We ran r2SCAN meta-GGA on Zn2Fe3VO8 (space group C2/m) and found that its Weiss temperature is -167 K.

We ran r2SCAN with spin–orbit coupling on CrMnFeGa (space group I-4m2) and found that its magnetocrystalline anisotropy coefficient is 1.52 MJ/m³, its magnetocrystalline energy is 0.17 meV per magnetic atom, its μ₀H_a is 7.9 T, its magnetic hardness parameter √(K/(μ₀M_s²)) is 2.86 and its upper limit of the energy product is 46 kJ/m³.

We ran r2SCAN with spin–orbit coupling on MnMo2O8 (space group P-1) and found that its Mn orbital moment for magnetization along [−0.18 −0.54 1] is -0.018 μB and its Mn orbital moment for magnetization along [1 0.02 0.05] is -0.016 μB.

When hole transport in BaCu2O2 (space group I41/amd) is calculated with HSE06 with spin–orbit coupling, the Seebeck coefficient α for a doping density of 1e+18/cm³ at 600 K is 696 μV K⁻¹, the Seebeck coefficient α for a doping density of 1e+19/cm³ at 600 K is 498 μV K⁻¹, the Seebeck coefficient α for a doping density of 1e+20/cm³ at 600 K is 304 μV K⁻¹ and the Seebeck coefficient α for a doping density of 1e+21/cm³ at 600 K is 135 μV K⁻¹.

When CoSO4·H2O (space group C2/c) (300 K) is calculated with r2SCAN+U, the median mean free path of heat carriers is 15 nm and the median lifetime of heat-carrying phonons is 5.3 ps.

When substitutional Ni on the Sn site (Ni_Sn) in tin tetrafluoride (SnF4) (space group I4/mmm) is calculated with r2SCAN+rVV10 with HSE06 band edges, the transition level ε(−/2−) measured down from the CBM is 0.67 eV.

When Rb4KCe3Se8 (space group R-3m) is calculated with HSE06 hybrid DFT, the theoretical E_g is 1.49 eV.

When Mn3NiPd4 (space group Fmmm) is calculated with r2SCAN with spin–orbit coupling, the orbital moment of Ni for a-axis magnetisation is 0.097 μB and the orbital magnetic moment of nickel with spins along c is 0.045 μB.

We ran r2SCAN meta-GGA on ScZr2Ag (space group Pmma) and found that its number of electrons per f.u. not assigned to any atom is 0.04.

We ran r2SCAN meta-GGA on potassium hexafluoroaurate (KAuF6) (space group R-3m) and found that its magnitude of C_Q(Au) is 7.78 MHz and its Au NQR frequency ν_NQR (highest line) is 3.89 MHz.

We ran r2SCAN with HSE06 band edges on an Al antisite on the N site (Al_N) in B1 aluminum nitride (remark: further charges may be stable) and found that its transition level ε(4+/3+) measured from the VBM is 2.33 eV, its transition level ε(4+/3+) measured down from the CBM is 3.73 eV, its transition level ε(3+/2+) measured from the VBM is 2.79 eV, its transition level ε(3+/2+) measured down from the CBM is 3.27 eV, its transition level ε(2+/+) measured from the VBM is 2.98 eV and its transition level ε(2+/+) measured down from the CBM is 3.08 eV.

We ran r2SCAN meta-GGA on CdZr4(PO4)6 (space group R-3) (300 K) and found that its four-phonon scattering as a percentage of all scattering of heat-carrying phonons is 12 and its Wigner coherence term as a percentage of total κ_L is 36.

When Ta2PtSe7 (space group C2/m) is calculated with r2SCAN with spin–orbit coupling (remark: The undoped crystal's own electrons and holes change the coefficient by 10 μV/K or more up to 10²⁰ per cm³ at 300 K, up to 10²¹ at 600 K and up to 10²¹ at 900 K, and the second set's often at heavier doping and lower temperature too. Those values, of which some even have their sign reversed, hang on the overlap, and on giving electrons and holes the same relaxation time. r2SCAN can close a real gap), the intrinsic Seebeck coefficient at 300 K is -7 μV K⁻¹.

We ran HSE06 with spin–orbit coupling on hole transport in potassium octahydrotriborate (KB3H8) (space group P21/m) and found that its maximum PF/τ at 300 K is 24 ×10¹⁰ W/(m K² s), its maximum PF/τ at 600 K is 29 ×10¹⁰ W/(m K² s) and its maximum PF/τ at 900 K is 29 ×10¹⁰ W/(m K² s).

We ran r2SCAN+rVV10 on SiGe(110)/MgGeP2(110) and found that its interface dipole is 0.48 eV.

We ran r2SCAN with HSE06 band edges on substitutional Co on the Ge site (Co_Ge) in pseudowollastonite-type barium germanate (space group C2/c) (8f (0.12, 0.46, 0.25), growth conditions giving the lowest defect formation energy) and found that its defect formation energy at mid-gap is 0.97 eV.